According to B2GP-PLYP-D3(BJ)//ωB97X-D3(BJ), dissociative ionization of gas-phase CHI by electron impact to give CI⁺ + H + 2e⁻ (remark: this method's mean absolute error is over its lab check's limit; a ground state's spin is unsure) has a thermochemical threshold energy at 0 K of 11.84 eV. At the B2GP-PLYP-D3(BJ)//ωB97X-D3(BJ) level, the reaction Ru(CO)2(PF3)(g) + e⁻ → Ru(CO)(PF3)⁻(g) + CO⁺(g) + e⁻ (remark: not checked against measurements) shows a thermochemical threshold energy at 0 K of 14.16 eV.